formula  theory  refractive index at long wavelengths  electronic permittivity  refractive index at 589 nm  birefringence at long wavelengths  birefringence at 589 nm  onset of direct absorption at 1 per μm [eV]
galenobismutite (PbBi2S4)  r2SCAN+rVV10 shifted to the HSE06 gap  3.56  12.7  4.55  0.133  0.108  1.91